Simulation summary

Calculations on NbMoAs$_{2}$ (niobium molybdenum arsenide) (Imm2) with r²SCAN yield an electron-phonon coupling parameter of 0.303 and an electronic mean free path ℓ at room temperature of 7.653 nm.
With PBEsol, we obtain for Sr$_{2}$GaSi (strontium gallium silicide) (Amm2) (remark: doubtful) an electron-phonon coupling parameter of 0.271 and an electronic mean free path ℓ at room temperature of 5.077 nm.
Calculations on CoNiCuAl3 (P3m1) (+1.6% biaxial strain in the (11-20) plane, other dimensions held) with r²SCAN yield an electron-phonon coupling parameter of 0.206 and an electronic mean free path ℓ at room temperature of 18.62 nm.
With r²SCAN, we obtain for Ag2Al (Cmcm) an electron-phonon coupling parameter of 0.328 and an electronic mean free path ℓ at room temperature of 16.07 nm.
With r²SCAN, we obtain for Pt2CuAl5 (Pm) (on the lattice of Ni2CuAl5) an electron-phonon coupling parameter of 0.351 and an electronic mean free path ℓ at room temperature of 10.87 nm.
Calculations on La3GaO (Pm-3m) with r²SCAN yield an electron-phonon coupling parameter of 0.390 and an electronic mean free path ℓ at room temperature of 6.469 nm.
With PBEsol, we obtain for ZrAuCuIn intermetallic (F$\bar{4}$3m) (on the lattice of ZrIrCuIn) an electron-phonon coupling parameter of 0.458 and an electronic mean free path ℓ at room temperature of 5.774 nm.
With PBEsol, we obtain for Ag$_{2}$PtCuAl$_{2}$ intermetallic (C2) (remark: doubtful: the cells may differ in a second way, such as a distortion that only some of them made, so their differences needn't come from the stated change) an electron-phonon coupling parameter of 0.404 and an electronic mean free path ℓ at room temperature of 8.920 nm.